We ran PBE+D3(BJ) on monoclinic Li2TeO3 (#15) (under biaxial strain of -2.4% in the (001) plane) and found that its electron effective mass is 1.35 m0.

We ran revPBE+D3(BJ) on monoclinic MgSnO2 (#11) ([010] axis strained uniaxially by +0.5%) and found that its electron effective mass is 0.61 m0.

We ran DFT-PBEsol on tetragonal Y2SiWO8 (#82) ([001] axis strained uniaxially by +1.5%) and found that its electron effective mass is 2.05 m0.

When orthorhombic TaSbO5 (#38) is calculated with DFT (r2SCAN), the electron effective mass is 0.47 m0.

We ran DFT-PBE on hexagonal Rb5CuSe3 (#189) (under biaxial strain of +1% in the (11-20) plane) and found that its electron effective mass is 0.22 m0.

When cubic Rb2MoO4 (#227) is calculated with DFT (r2SCAN) (remark: doubtful), the electron effective mass is 3.61 m0.

We ran DFT-PBEsol on Hf2ZrO6 (I4/mmm) (at 8 GPa) and found that its electron effective mass is 0.85 m0.

When AlB3N4 (Imm2) (at 3 GPa) is calculated with r2SCAN+D3(BJ), the electron effective mass is 0.56 m0.

We ran mBJ on monoclinic MgCdZn4O6 (#8) (-2.4% axial strain along [010] at fixed cross-section) and found that its electron effective mass is 0.36 m0.

When rhombohedral Hf3SSe5 (#146) (under biaxial strain of +0.5% in the (0001) plane) is calculated with DFT (LDA), the electron effective mass is 0.47 m0.

We ran PBE+D3(BJ) on AgP2SbSe6 (C2) (remark: doubtful) and found that its electron effective mass is 0.51 m0.

When monoclinic ordered Hf0.25Zr0.5Ti0.25O2 (#6) ([001] axis strained uniaxially by +1%) is calculated with DFT (LDA), the electron effective mass is 1.08 m0.

We ran DFT (LDA) on monoclinic SrC2 and found that its electron effective mass is 0.49 m0.

When hexagonal La2O2S (#164) (under biaxial strain of -1.2% in the (10-10) plane) is calculated with DFT-PBEsol (remark: doubtful), the electron effective mass is 0.93 m0.

When monoclinic ZrSiC2 (#8) (at 3 GPa) is calculated with optB86b-vdW (remark: doubtful: the gap is so narrow that the bands may be inverted), the electron effective mass is 1.76 m0.

When trigonal ordered Ga0.625Al0.375Se (#156) is calculated with r2SCAN+rVV10, the electron effective mass is 0.56 m0.

We ran DFT (r2SCAN) on trigonal B3PSb2 (#156) (+2% (0001) biaxial strain, out-of-plane dimension fixed) and found that its electron effective mass is 0.36 m0.

We ran TPSS on hexagonal Ge3Hf3N8 (#174) (under biaxial strain of -3% in the (0001) plane) and found that its electron effective mass is 0.30 m0.

When W3MoS2Se6 (P3m1) (-2.4% uniaxial strain along [11-20]) is calculated with PBE+D3(BJ) (remark: doubtful), the electron effective mass is 0.49 m0.

When Pb3ZrTi2O9 (Pmm2) is calculated with GLLB-SC (remark: doubtful), the electron effective mass is 1.56 m0.

We ran DFT-PBE on monoclinic ordered Sn0.375Si0.625 (#15) (remark: doubtful) and found that its electron effective mass is 0.15 m0.

We ran DFT (LDA) on hexagonal NaNbSe2 (#194) (under biaxial strain of +1.2% in the (0001) plane) and found that its electron effective mass is 0.53 m0.

When BiSeCl (Pnma) (+3.38% shear strain between [010] and [001]) is calculated with GLLB-SC, the electron effective mass is 0.39 m0.

We ran DFT-PBEsol on a sheet of MoSSe (remark: doubtful) and found that its electron effective mass is 0.52 m0.

When orthorhombic ordered MoS1.5Te0.5 (#44) (under biaxial strain of +1.5% in the (010) plane) is calculated with PBE+D3(BJ), the electron effective mass is 0.59 m0.

We ran DFT-PBE on Li2VNbO6 (R3) (remark: doubtful) and found that its electron effective mass is 2.46 m0.

When monoclinic ordered GaP0.875Sb0.125 (#8) is calculated with DFT-PBE (remark: doubtful: the gap is so narrow that the bands may be inverted), the electron effective mass is 0.14 m0.

When tetragonal SrCaTiO4 (#107) (under biaxial strain of -1% in the (001) plane) is calculated with RPBE (remark: doubtful), the electron effective mass is 0.60 m0.

When TiO2(B) (under biaxial strain of +1.6% in the (001) plane) is calculated with AM05, the electron effective mass is 2.37 m0. As measured, unstrained TiO2 (anatase, I41/amd) has an electron mass of 1 m_e (single crystal).

When WMoO6 (P4cc) is calculated with DFT (LDA), the electron effective mass is 0.22 m0.

We ran DFT (LDA) on tetragonal Ba2YBiO6 (#123) (remark: doubtful) and found that its electron effective mass is 0.35 m0.

When tetragonal ordered Cd0.5Zn0.5Te (#115) (+1.6% axial strain along [001] at fixed cross-section) is calculated with MS2, the electron effective mass is 0.09 m0.